tetragonal ordered Ta4Al0.5Ga0.5Ge (P422, #89) was studied in r2SCAN meta-GGA, where its density of states within about 0.4 eV of the Fermi energy equals 0.543 states/eV per atom, its highest phonon frequency at q = 0 for the cell used in the calculation equals 423.1 cm⁻¹ and its formation energy referenced to the I422 phases of Ta4AlGe and Ta4GaGe equals -0.276 meV per atom.

TaNb3B4 (Cm) was studied in DFT (PBEsol), where its density of states within about 0.4 eV of the Fermi energy equals 0.237 states/eV per atom.

Within HSE06 hybrid DFT, orthorhombic CrAu5 (Pmmm, #47) is found to have a density of states within about 0.4 eV of the Fermi energy of 0.218 states/eV per atom and a largest on-site spin moment of 4.122 μB.

orthorhombic Zr2TaRu6Zn3 (Cmmm, #65) was studied in mBEEF, where its density of states within about 0.4 eV of the Fermi energy equals 0.750 states/eV per atom.